When Fe11CoB4 [Pm] is calculated with GGA-PBEsol, the cell volume per atom is 9.3 Å^3/atom.

When a neutral Sc vacancy defect (site 1 of 2) in ordered Sc0.5Al0.5N [P2/m, #10] (relative to the pure elements, supercell of 24 atoms) is calculated with r2SCAN-L (remark: doubtful: it includes the strain energy of another functional's geometry), the E_f is 8.51 eV.